Computed values

ZrTi4N [C2/c] | r2SCAN | ρ_calc: 5.14 g/cc | decomposition energy (negative if stable): 54 meV atom⁻¹ | cohesive energy (E_coh): 5.55 eV per atom | Fermi-level density of states: 0.60 per eV per atom